Calculations on interstitial Mg in anatase TiO2 (I41/amd) with DD-RSH-CAM (remark: further charges may be stable) yield a lower bound to the Huang-Rhys S factor for hole capture at a centre in charge state +1 of 11.4 and a classical energy barrier for hole capture by multiphonon emission at charge +1 of 2.48 eV.